First-principles data

Al₇Ag₂CaSr₂ (#12) | vdW-DF-cx | DOS within ~0.4 eV of EF: 0.410 states/eV per atom
Ga₄Pd₂RuCa (#166), neutral Ga-on-Pd antisite defect, 32-atom cell | HSE06 | DOS within ~0.4 eV of EF: 0.288 states/eV per atom
Hf3Cu2Al7 (C2/m), Ag substituting for Cu, 1 in 6 | r2SCAN | DOS within ~0.4 eV of EF: 0.334 states/eV per atom
PtCu2Al (I-4m2) | r2SCAN+SOC | DOS within ~0.4 eV of EF: 0.330 states/eV per atom
AlCu₂Sc₃ (#123) | r2SCAN-L | DOS within ~0.4 eV of EF: 0.711 states/eV per atom
SnInNi₃Se₂ (#166), neutral Sn-on-In antisite defect, 28-atom cell | HSE06 | DOS within ~0.4 eV of EF: 0.305 states/eV per atom
ζ-Ti₄N₃, O incorporated on the N sublattice (site 2 of 2), 1 in 12 | rev-vdW-DF2 (remark: doubtful: the average over energy may be far from the value at the Fermi level itself, and can even change the other way) | DOS within ~0.4 eV of EF: 0.503 states/eV per atom
Ba2ScP2 (C2/c), neutral N interstitial, 30-atom cell | r2SCAN | DOS within ~0.4 eV of EF: 0.557 states/eV per atom
Al₃Ti₂Hf₂ (#65), Zr incorporated on the Hf sublattice, 1 in 8 | PBEsol | DOS within ~0.4 eV of EF: 0.614 states/eV per atom
NiMo₇ (#229), Co incorporated on the Ni sublattice, 1 in 4 | TM | DOS within ~0.4 eV of EF: 0.851 states/eV per atom | near-EF spin polarization: -1.00 % | largest local spin magnetic moment μ_spin: 1.488 μB
Ga₃Pd₂Y₂ (#12) | MS-B86bl | DOS within ~0.4 eV of EF: 0.564 states/eV per atom
Pd₄CaSr₂Sb₃ (#115), neutral missing Pd atom (site 2 of 3), 30-atom cell | PBEsol | DOS within ~0.4 eV of EF: 0.455 states/eV per atom
NiPtTi₆Si₈ (#6), neutral missing Ti atom (site 2 of 6), 32-atom cell | HISS | DOS within ~0.4 eV of EF: 0.386 states/eV per atom
Zn₂Ru₂YC (#123), In incorporated on the Zn sublattice, 25% In | BLYP | DOS within ~0.4 eV of EF: 0.415 states/eV per atom
ZrHfC (#156), neutral missing C atom, 27-atom cell | HSE06 | DOS within ~0.4 eV of EF: 0.562 states/eV per atom
TiHf2C2N (P3m1), P substituting for C (next to 3 Hf and 3 Ti), 1 in 8 | r2SCAN-L | DOS within ~0.4 eV of EF: 0.286 states/eV per atom
Ir₃LuB₂ (#191), neutral missing Lu atom, 36-atom cell | MS-PBEl | DOS within ~0.4 eV of EF: 0.351 states/eV per atom
InZnZr₄C₂ (#187), Ga incorporated on the Zn sublattice, 1 in 4 | HSE06 | DOS within ~0.4 eV of EF: 0.402 states/eV per atom
SnRhHf (#190), neutral Sn-on-Rh antisite defect (9-fold site), 36-atom cell | r2SCAN-L | DOS within ~0.4 eV of EF: 0.472 states/eV per atom
Sn₂CuMn₃S₈ (#160), neutral Mn-on-Sn antisite defect (6-fold site), 28-atom cell | PBEsol | DOS within ~0.4 eV of EF: 0.543 states/eV per atom | near-EF spin polarization: -14.74 % | net spin magnetization integrated over the cell: 8.898 μB | largest local spin magnetic moment μ_spin: 1.829 μB
Al₄Cu₂NiRu (#38) | r2SCAN | DOS within ~0.4 eV of EF: 0.297 states/eV per atom
Ag4Al3 (I4mm), Si substituting for Al (site 1 of 3), 1 in 15 | LDA (remark: doubtful) | DOS within ~0.4 eV of EF: 0.327 states/eV per atom
ordered Hf₀.₇₅Ti₀.₂₅Te₂ (#166) | HSE06+D3(BJ) | DOS within ~0.4 eV of EF: 0.171 states/eV per atom
B1 lanthanum antimonide, neutral missing La atom, 32-atom cell | PBEsol | DOS within ~0.4 eV of EF: 0.446 states/eV per atom